Computed values

PBEsol on HSE06 geometries gives the vacancy–Ga complex (V_O–Ga_Zr) in monoclinic ZrO2 (charge +2, spin 1/2, on the O site with 3 Zr at a mean 2.09 Å, about C1 symmetry, nucleus: Zr with 7 O at 2.04 to 2.30 Å, 4.47 Å from the atom with the most spin) (remark: the isotropic part lacks core polarization) a Zr-91 spin-dipolar hyperfine constant A_dip (A∥ = A_iso + 2A_dip) of -1.34 MHz.